crystal, case, functional, remark, principal ¹⁷O hyperfine value (smallest in size) [MHz], principal ¹⁷O hyperfine value (middle in size) [MHz], principal ¹⁷O hyperfine value (largest in size) [MHz], core-polarization part of the isotropic ¹⁷O hyperfine coupling [MHz]
α-Al2O3, "Zn-Zn pair (ZnAl–ZnAl), charge -1, spin 1/2, about C1 symmetry, nucleus: O with 3 Al at 1.82 to 1.92 Å and 1 Zn at 1.95 Å, 2.65 Å from the atom with the most spin", HSE06, "HSE06, which gave the structure, may spread the hole too far", 1.32, 1.47, -14.6, 4.14